Calculated properties

PBEsol ΔSCF on r2SCAN+rVV10 geometries run on fluorinated m-HfO2(-111) slab with 18.3 F atoms per nm² of surface, Cl atom (bonded to Zr; one of 3 alike) of intact adsorbed ZrCl4, adsorbed at an areal density of 0.76/nm² (remark: not checked against measurements; the surface is metastable, as it has a lower form; partly dissociated, with a bond stretched by over 18%) finished: chemical shift ΔEb of the chlorine 2p3/2 binding energy relative to chlorine bonded to zirconium in ZrCl4 vapour = -1.34 eV